Simulation summary

Within HSE06, a neutral yttrium vacancy defect (Vac(Y)) (site 2 of 2) in Y6SiTe3S2 [#12] (36 atoms/cell) is found to have a density of states within about 0.4 eV of the Fermi level of 0.313 states/eV per atom.

Within r²SCAN, CrAu12In3 [#123] is found to have a density of states within about 0.4 eV of the Fermi level of 0.342 states/eV per atom, a spin polarisation near the Fermi level of -1.16 % and a largest spin moment on one atom of 4.026 μB.